Bi2O2Se(112) grown on La2Pd2O5(100) was studied in r2SCAN+rVV10, where its work of separation W_sep equals 1.41 J/m², its d_min (film–substrate) equals 2.16 angstrom and its interface dipole equals 0.516 eV.

HfGeO4(001) on an AgCd2GaS4(100) substrate was studied in r2SCAN+rVV10 with HSE06 band edges, where its valence band offset of HfGeO4 with respect to AgCd2GaS4 equals -2.32 eV and its conduction band offset of HfGeO4 with respect to AgCd2GaS4 equals 1.69 eV.

Within r2SCAN+rVV10, Na(110) grown on tetragonal MoO2(101) is found to have a work of separation W_sep of 1.40 J/m² and a d_min (film–substrate) of 2.17 angstrom.

Within r2SCAN+rVV10, Pm-3n Mo3Ga(110) on R3m BaTiO3(11-20) (remark: this method failed a lab check: work of separation) is found to have a work of separation W_sep of 2.10 J/m².

Sn6Mn6Hf (P6/mmm) was studied in r2SCAN meta-GGA, where its formation energy equals -0.09 eV/atom.

Within r2SCAN meta-GGA, Cu4Al (P213) is found to have a net magnetic moment μ of 0.00 μB/atom.

Te(10-10) on a SrMg2As2(10-11) substrate was studied in r2SCAN+rVV10 with HSE06 band edges, where its valence band offset of Te with respect to SrMg2As2 equals 0.277 eV and its conduction band offset of Te with respect to SrMg2As2 equals -1.17 eV.

barium zinc oxysulfide(010) surface (Cmcm) was studied in r2SCAN meta-GGA, where its ionisation energy equals 5.81 eV.

tetragonal thallium indium ditelluride (I4/mcm) was studied in r2SCAN meta-GGA, where its net magnetic moment μ equals 0.00 μB/atom.

Within r2SCAN+rVV10, P63/mmc Ta3AlC2(0001) on Pmmn Ag3Sn(100) is found to have a work of separation W_sep of 3.59 J/m², a d_min (film–substrate) of 2.96 angstrom and a contact potential difference V_CPD of 0.458 eV.

NdSb(100) grown on Ca2SnO4(101) was studied in r2SCAN+rVV10, where its d_min (film–substrate) equals 2.27 angstrom and its interface dipole equals 1.36 eV.

Within r2SCAN+rVV10 with HSE06 band edges, I4/mmm VNi3(001) on P42/mnm MgTa2O6(101) (remark: this method failed a lab check: a barrier's change between two metals on one substrate) is found to have a Schottky barrier height for electrons of 0.735 eV and a Schottky barrier height for holes of 3.71 eV.